DFT results

[r2SCAN+rVV10] monoclinic Cs2NaVS4 [P2_1/m]: effective mass of holes in the b direction = 0.76 m_e, hole mass along an axis tilted 12° from [101] = 3.0 m_e, hole mass along an axis tilted 6° from [10−1] = 7.8 m_e
[r2SCAN+rVV10] rhombohedral RbLaIn2Br6 [R3]: hole eff. mass (ab plane) = 2.3 m_e, hole mass parallel to the c-axis = 39 m_e
[r2SCAN+U] orthorhombic chromium vanadate (CrVO4) [Pmn2_1]: hole effective mass along [100] = 1.7 m_e, hole mass parallel to the c-axis = 2.0 m_e, effective mass of holes in the b direction = 2.5 m_e
[r2SCAN] tetragonal Rb2RhBr2F4 [I4/mmm]: hole eff. mass (ab plane) = 3.4 m_e, hole mass parallel to the c-axis = 1.8 m_e
[r2SCAN+rVV10] trigonal KPbAlCl6 [P312]: hole eff. mass (ab plane) = 7.0 m_e, hole mass parallel to the c-axis = 8.4 m_e
[r2SCAN+rVV10] rhombohedral TlCaTeI [R3m]: hole eff. mass (ab plane) = 0.76 m_e, hole mass parallel to the c-axis = 0.33 m_e
[r2SCAN+rVV10] triclinic PbMo2O5(SeO3)2 [P-1]: mh* (2° from b) = 1.6 m_e, hole mass along an axis tilted 18° from [10−1] = 3.5 m_e, hole mass along an axis tilted 16° from [1−11] = 16 m_e
[r2SCAN] Ruddlesden–Popper K3Cd2F7 [I4/mmm]: hole eff. mass (ab plane) = 1.4 m_e
[r2SCAN+U] orthorhombic AcFeO3 [Imma]: hole effective mass along [100] = 0.63 m_e, hole mass parallel to the c-axis = 0.94 m_e, effective mass of holes in the b direction = 2.1 m_e
[r2SCAN+rVV10] Na5AuSb2 [R-3m]: hole eff. mass (ab plane) = 0.67 m_e, hole mass parallel to the c-axis = 0.81 m_e
[r2SCAN+rVV10] triclinic Y6CoCl10 [P-1]: hole mass along an axis tilted 10° from [01−1] = 1.2 m_e, hole mass along an axis tilted 7° from [1−1−1] = 2.1 m_e, hole mass along an axis tilted 24° from [111] = 4.2 m_e
[r2SCAN+rVV10] CsSbSiS4 [P21/m]: effective mass of holes in the b direction = 1.7 m_e, effective mass of holes at 20° to the bc-plane normal = 2.1 m_e, hole mass along an axis tilted 7° from [10−1] = 3.2 m_e
[r2SCAN+rVV10] Cs3YAc2S6 [C2/m]: effective hole mass along a direction 13° from the a axis = 1.7 m_e, effective mass of holes in the b direction = 2.3 m_e, hole effective mass at 13° from the normal to the ab plane = 3.2 m_e
[r2SCAN+rVV10] orthorhombic C6H4N4O2Zn [P2_12_12_1]: hole effective mass along [100] = 8.2 m_e, effective mass of holes in the b direction = 12 m_e, hole mass parallel to the c-axis = 12 m_e
[r2SCAN+rVV10] orthorhombic KAg2Cl3 [Cmcm]: hole mass parallel to the c-axis = 0.53 m_e, effective mass of holes in the b direction = 1.4 m_e
[r2SCAN+rVV10] triclinic C26H32N2O8 [P-1]: mh at 6° to [001] = 12 m_e
[r2SCAN+U] Ca2VWO6 [C2/m]: mh at 10° to [001] = 3.0 m_e, effective mass of holes in the b direction = 3.9 m_e, effective mass of holes at 10° to the bc-plane normal = 4.9 m_e
[r2SCAN+rVV10] monoclinic C6H12N2S4 [C2/m]: effective mass of holes at 17° to the bc-plane normal = 1.3 m_e, effective mass of holes in the b direction = 1.6 m_e, mh at 17° to [001] = 4.6 m_e
[r2SCAN] monoclinic TlCd2InF8 [P2/m]: effective hole mass along a direction 18° from the a axis = 0.72 m_e, effective mass of holes in the b direction = 3.0 m_e, hole effective mass at 18° from the normal to the ab plane = 7.4 m_e
[r2SCAN+rVV10] monoclinic Rb2YInCl6 [P2_1/c]: effective mass of holes in the b direction = 1.6 m_e, hole effective mass at 11° from the normal to the ab plane = 1.6 m_e, effective hole mass along a direction 11° from the a axis = 1.7 m_e
[r2SCAN+rVV10] ZnInGaTe2Se2 [C2]: effective hole mass along a direction 2° from the a axis = 0.16 m_e, effective mass of holes in the b direction = 0.79 m_e, hole effective mass at 2° from the normal to the ab plane = 4.0 m_e
[r2SCAN] monoclinic NiCr2S4 [C2/m]: effective mass of holes in the b direction = 0.62 m_e, effective hole mass along a direction 11° from the a axis = 2.3 m_e, hole effective mass at 11° from the normal to the ab plane = 3.8 m_e
[r2SCAN+U] monoclinic BiMnWO6 [Cc]: hole mass along an axis tilted 23° from [10−1] = 3.2 m_e, hole mass along an axis tilted 13° from [101] = 9.6 m_e, effective mass of holes in the b direction = 14 m_e
[r2SCAN+rVV10] InHS [C2/m]: hole effective mass at 6° from the normal to the ab plane = 1.3 m_e, effective hole mass along a direction 6° from the a axis = 5.4 m_e, effective mass of holes in the b direction = 5.8 m_e
[r2SCAN+rVV10] triclinic C11H9Cl2NO2 [P-1]: effective mass of holes at 17° to the bc-plane normal = 4.1 m_e, mh* (4° from b) = 7.8 m_e, hole effective mass at 5° from the normal to the ab plane = 39 m_e
[r2SCAN+rVV10] monoclinic C13H19N3O5 [P2_1]: hole effective mass along [100] = 2.7 m_e, effective mass of holes in the b direction = 3.9 m_e
[r2SCAN+rVV10] monoclinic HgFeCl14 [C2]: mh at 8° to [001] = 1.4 m_e, effective mass of holes at 8° to the bc-plane normal = 9.9 m_e, effective mass of holes in the b direction = 11 m_e
[r2SCAN+rVV10] orthorhombic GdSeI [Pmmn]: effective mass of holes in the b direction = 0.83 m_e, hole mass parallel to the c-axis = 1.0 m_e, hole effective mass along [100] = 1.2 m_e
[r2SCAN] trigonal MgSbAsO6 [P-31c]: hole eff. mass (ab plane) = 15 m_e, hole mass parallel to the c-axis = 2.2 m_e
[r2SCAN+rVV10] rhombohedral calcium bismuthide (Ca3Bi2) [R-3c]: hole eff. mass (ab plane) = 7.5 m_e, hole mass parallel to the c-axis = 0.25 m_e
[r2SCAN] orthorhombic CaZn2Si2O7·H2O [Aea2]: hole mass parallel to the c-axis = 3.9 m_e, effective mass of holes in the b direction = 4.4 m_e, hole effective mass along [100] = 7.4 m_e
[r2SCAN+rVV10] tetragonal Rb2KAgO [P4/mmm]: hole eff. mass (ab plane) = 1.1 m_e, hole mass parallel to the c-axis = 12 m_e